Simulation summary

r²SCAN predicts that M'-type lutetium orthotantalate has a Lu RMS displacement per axis at 0 K of 0.030 angstrom, a Ta RMS displacement per axis at 0 K of 0.027 angstrom and an O RMS displacement per axis at 0 K of 0.054 angstrom.

r²SCAN predicts that CaCuO2 (space group Cmcm) has a Ca RMS displacement per axis at 0 K of 0.047 angstrom, a Cu RMS displacement per axis at 0 K of 0.040 angstrom and an O RMS displacement per axis at 0 K of 0.059 angstrom.

r²SCAN gives BiIrS (space group P213) a Bi RMS displacement per axis at 0 K of 0.028 angstrom, an Ir RMS displacement per axis at 0 K of 0.027 angstrom and a S RMS displacement per axis at 0 K of 0.044 angstrom.

r²SCAN gives Er2SiO4Se (space group Pbcm) an Er RMS displacement per axis at 0 K of 0.032 angstrom, a Si RMS displacement per axis at 0 K of 0.039 angstrom, an O RMS displacement per axis at 0 K of 0.053 angstrom and a Se RMS displacement per axis at 0 K of 0.041 angstrom.

r²SCAN+U predicts that Ca2VO4 (space group I-42d) has a Ca RMS displacement per axis at 0 K of 0.048 angstrom, a V RMS displacement per axis at 0 K of 0.042 angstrom and an O RMS displacement per axis at 0 K of 0.060 angstrom.

r²SCAN predicts that Co2MnSe4 (space group C2/m) has a Co RMS displacement per axis at 0 K of 0.040 angstrom, a Mn RMS displacement per axis at 0 K of 0.049 angstrom and a Se RMS displacement per axis at 0 K of 0.040 angstrom.

r²SCAN+rVV10 gives HgZnSe2 (space group I-42d) a Hg RMS displacement per axis at 0 K of 0.047 angstrom, a Zn RMS displacement per axis at 0 K of 0.050 angstrom and a Se RMS displacement per axis at 0 K of 0.044 angstrom.

r²SCAN predicts that hexagonal La2O3 (space group P-3m1) has a La RMS displacement per axis at 0 K of 0.033 angstrom and an O RMS displacement per axis at 0 K of 0.063 angstrom.

r²SCAN+U gives CaTaWO6 (space group P42nm) a Ca RMS displacement per axis at 0 K of 0.046 angstrom, a Ta RMS displacement per axis at 0 K of 0.028 angstrom, a W RMS displacement per axis at 0 K of 0.026 angstrom and an O RMS displacement per axis at 0 K of 0.056 angstrom.

r²SCAN gives B2 ScPt a Sc RMS displacement per axis at 0 K of 0.046 angstrom and a Pt RMS displacement per axis at 0 K of 0.044 angstrom.

r²SCAN gives La2MgNbO6 (space group P21/c) a La RMS displacement per axis at 0 K of 0.034 angstrom, a Mg RMS displacement per axis at 0 K of 0.048 angstrom, a Nb RMS displacement per axis at 0 K of 0.032 angstrom and an O RMS displacement per axis at 0 K of 0.058 angstrom.

r²SCAN+rVV10 predicts that HgZnTe2 (space group I-42d) has a Hg RMS displacement per axis at 0 K of 0.046 angstrom, a Zn RMS displacement per axis at 0 K of 0.051 angstrom and a Te RMS displacement per axis at 0 K of 0.041 angstrom.

r²SCAN predicts that Sr3ZnPdO6 (space group R-3c) has a Sr RMS displacement per axis at 0 K of 0.038 angstrom, a Zn RMS displacement per axis at 0 K of 0.044 angstrom, a Pd RMS displacement per axis at 0 K of 0.029 angstrom and an O RMS displacement per axis at 0 K of 0.059 angstrom.

r²SCAN predicts that NiPdSi2 (space group P21/m) has a Ni RMS displacement per axis at 0 K of 0.042 angstrom, a Pd RMS displacement per axis at 0 K of 0.035 angstrom and a Si RMS displacement per axis at 0 K of 0.048 angstrom.

r²SCAN gives suolunite (Ca2Si2O5(OH)2·H2O) (space group Fdd2) a Ca RMS displacement per axis at 0 K of 0.048 angstrom, a H RMS displacement per axis at 0 K of 0.126 angstrom, a Si RMS displacement per axis at 0 K of 0.043 angstrom and an O RMS displacement per axis at 0 K of 0.062 angstrom.

r²SCAN gives CaPd2P2 (space group I4/mmm) a Ca RMS displacement per axis at 0 K of 0.051 angstrom, a Pd RMS displacement per axis at 0 K of 0.043 angstrom and a P RMS displacement per axis at 0 K of 0.049 angstrom.